Compound, Symmetry, System, Method, Remark, Result
monoclinic MgInAlO4 (magnesium indium aluminum oxide), No. 8, -, DFT-r2SCAN, -, lattice constant a 10.30 Å; lattice constant b 6.071 Å; unit cell dimension c 5.998 Å
monoclinic Pb2SnHgTe4 (lead tin mercury telluride), No. 10, -, DFT-HSE06, -, calculated VBM–CBM gap 0.00 eV
orthorhombic Zr3AlN (zirconium aluminum nitride), No. 63, -, WC, -, calculated VBM–CBM gap 0.00 eV
hexagonal SrCu intermetallic, No. 194, "Pd substituting for Cu (site 2 of 2), site fraction 1/16", DFT-r2SCAN, -, lattice constant a 4.289 Å; unit cell dimension c 15.78 Å; average distance from the impurity site to the 3 nearest atoms 2.542 Å; relative change in volume per atom 0.689 %
monoclinic SSe9Sn3Ti2, No. 8, "two-dimensional (2D) nanosheet, layer count 1", HSE06+D3(BJ), doubtful, WF 6.07 eV
CaPb2Te3, Immm, "(010) surface, 6.4 Å film", DFT-r2SCAN, -, electron affinity χ 2.92 eV
cubic NbW2Mo intermetallic, No. 225, "(110)-oriented surface, slab thickness = 9.0 Å", DFT-HSE06, -, calculated VBM–CBM gap 0.00 eV
monoclinic FOP, No. 4, "neutral F-site vacancy, cell size N_atoms = 36", rVV10, -, total magnetization of the cell 1 Bohr magnetons; maximum site-projected spin moment 0.207 Bohr magnetons